Simulation summary

r2SCAN run on Mg4La2PtAg [Amm2], (110) surface, 3.9 Å film finished: work function = 2.88 eV
HSE06 run on YNiAu [P2_1/c, no. 14], Ag_Au center, 1 out of 8 finished: ΔE_sub = 0.77 eV
PET-OMat-S (machine-learned potential) run on Fe4Co8In3Ga [Pm-3m, no. 221] finished: formation enthalpy = 0.00 eV per atom
MS-B86bl run on Nb8AgAu23 [I4mm, no. 107] finished: DOS within ~0.4 eV of E_F = 0.538 states/eV per atom
r2SCAN run on SnSi3C2Ge2 [Fmm2, no. 42] finished: DOS within ~0.4 eV of E_F = 0.237 states/eV per atom
r²SCAN+SOC run on NbMo [P4/nmm, no. 129] finished: DOS within ~0.2 eV of E_F = 0.603 states/eV per atom
optB88-vdW run on B2 CoAl [Pm-3m], Zn substituting for Al, 1 in 16 (remark: doubtful: it includes the strain energy of another functional's geometry) finished: ΔE_sub = 1.08 eV
r2SCAN run on Nb6SnS8 [P-3, no. 147] finished: DOS within ~0.4 eV of E_F = 0.244 states/eV per atom
rev-vdW-DF2 run on Sc2C [P-3m1, no. 164] finished: DOS within ~0.4 eV of E_F = 0.843 states/eV per atom
HSE06 run on Ag3Au3Cu [Imm2, no. 44] finished: DOS within ~0.4 eV of E_F = 0.225 states/eV per atom
PBEsol run on HfTi4N4 [I4/m], (001) surface, 6.3 Å film finished: DOS within ~0.2 eV of E_F = 0.404 states/eV per atom
r²SCAN+SOC run on In2Ga3As3Sb2 [Imm2, no. 44] (remark: doubtful: so small a gap may close between the k-points) finished: calculated energy band gap = 0.04 eV
LDA run on Ta4Nb4AsP7 [Cm], neutral Nb vacancy (site 4 of 4), 32-atom cell, from the pure elements (remark: doubtful: it includes the strain energy of another functional's geometry) finished: formation enthalpy = 4.89 eV
PBEsol run on Y3Ag2Ga [C2/m, no. 12] finished: DOS within ~0.4 eV of E_F = 0.886 states/eV per atom, Hill-averaged shear modulus G_H = 31.20 GPa, VRH Young's modulus = 82.17 GPa, polycrystalline Poisson's ratio ν (Hill average) = 0.317, longitudinal acoustic velocity (polycrystalline average) = 4.163 km/s, shear sound speed (polycrystalline) = 2.155 km/s
HSE06 run on Ti3WIr2, thin (110)-oriented layer, approximately 9 Å thick, {110} in cubic notation, with rhodium replacing the outermost iridium finished: calculated energy band gap = 0.00 eV
HSE06 run on Rb2Mg3GeP4 [C222, no. 21], neutral He_i center, 30 atoms per supercell finished: calculated largest E_g near the Fermi energy = 1.715 eV, calculated E_gap (HOMO-LUMO) = 1.715 eV